Simulation summary

Calculations on a shorted thin-film capacitor of wurtzite-structured AlN(0001) with Ti-terminated TiN(111) as top and bottom electrodes (8 cation planes thick, rock-salt TiN strained to fit the film, abrupt single-domain model, with 1/3 N removed for each outermost cation at its top interface, polarized away from the top interface) with r2SCAN+rVV10 (remark: not checked against measurements; includes any change in the interface's reconstruction) yield an energy change from the stoichiometric interface (relative to N2 at 0 K, uncorrected) of 4.12 eV per N removed.